DFT results

According to rev-vdW-DF2, CH3C(CH3)N adsorbed on the (110) facet of Mo3Si with Si as the terminating layer has a Bader charge on the adsorbate (net) of -0.77 e, an adsorbate-induced work function change, one adsorbate per 1.35 nm² of -0.65 eV and a highest harmonic vibrational frequency of the adsorbate of 3033 cm-1. At the PBE0-D3(BJ)//ωB97X-D3(BJ) level, the gas-phase dissociation CuCp(OH) → Cu(OH) + Cp (remark: not checked against measurements; the double hybrid and the other functionals disagree) shows a bond dissociation energy D_0 of 2.19 eV. According to PBEsol + Boltzmann transport with a constant mean free path, Al8Cu4Lu in I4/mmm (after r2SCAN structural relaxation) (remark: the same calculation in r2SCAN missed its lab check; a component's sign depends on the scattering that is assumed) has an ordinary Hall coefficient R_0 at 295 K in a weak field parallel to a (negative for electron-like carriers) of 2.09 ×10⁻¹⁰ m³/C, a weak-field ordinary Hall constant at 295 K for a c-axis field (positive if hole-like) of -0.269 ×10⁻¹⁰ m³/C and a direction-averaged ordinary low-field Hall coefficient R_H at 295 K (negative for electrons) of 1.30 ×10⁻¹⁰ m³/C. According to r2SCAN on r2SCAN+rVV10 geometries, the reaction Si-O + HF → Si-F + H-O of one molecule with one Si-O bond in amorphous phosphosilicate with a 1:8 phosphorus-to-silicon atom ratio (represented by Si32P4O74) (one bond chosen as representative, 1.62 Å long, coordination 4 O at the attacked Si and 2 Si at the leaving O, angle at that O 148°) (remark: barely checked against measurements; the glass is a bond-switching model; probably about 0.2 eV too low, to judge by coupled cluster on molecules) has an energy of the transition state with respect to the separated reactants (free molecule and glass) of 1.21 eV and a transition-state energy above the molecule's lowest state beside the bond of 1.41 eV. At the r2SCAN level, paired Hf and Al vacancies in AlHf in Cmcm (remark: not checked against measurements; a lower path may exist) shows an a-axis migration volume of -2.9 Å3, a ν_0 (Vineyard), a-axis hop of 74 THz and a magnitude of the unstable-mode frequency at the saddle point along the a direction of 2.8 THz. At the r2SCAN+rVV10 level, monoclinic (P21/c) Hf0.5Zr0.5O2 with Sn on 18.8% of the cation sites (stress-free, one quasi-random Hf13Zr13Sn6O64 cell) (remark: not checked against measurements) shows a shortest pseudocubic lattice parameter of 5.123 Å, a b_pc (a_pc ≤ b_pc ≤ c_pc) of 5.149 Å and a longest pseudocubic lattice constant of 5.340 Å. According to r2SCAN+rVV10, acetic acid adsorbed on bare C54-TiSi2(001) (associative (non-dissociative) adsorption at 0.64 nm⁻²) (remark: not checked against measurements; the thin slab distorts; the surface is metastable, as it has a lower form) has an electronic adsorption energy ΔE_ads, exothermic negative of -2.24 eV. According to ωB97X-D3(BJ), the transition state of the gas-phase reaction HfCl4 + SiH(OSiH3)3 → HfHCl3 + SiCl(OSiH3)3 (singlet path; second reactant: a molecular model of a hydride; surface modeled: silica) (remark: another of the model's groups binds in the highest saddle, which may lie too low) has a breaking Hf–Cl bond length of 2.62 Å, a Hf-Cl Mayer bond order (breaking bond) of 0.49, a breaking Si–H bond length of 1.59 Å, a Si-H Mayer bond order (breaking bond) of 0.56, a length of the developing hafnium–hydrogen bond of 2.03 Å and a Mayer bond index for the forming Hf-H bond of 0.37.